Calculated properties

When V8Rh in I4/mmm (+1.2% uniaxial strain along [001]) is calculated with PET-OMat-S (machine-learned potential), the V/N is 13.5 Å³ per atom.
When TaCo2In in Fm-3m, no. 225 is calculated with PBEsol+SOC, the magnetization M is 0.50 μB per atom.